Calculated properties

the dissociation of adsorbed cyclo[CH(O)CHCHCHCH] into adsorbed Cp and O on Mo(111) was studied in RPBE//rev-vdW-DF2 (remark: not checked against measurements), where its reaction energy with each species adsorbed separately equals -1.38 eV.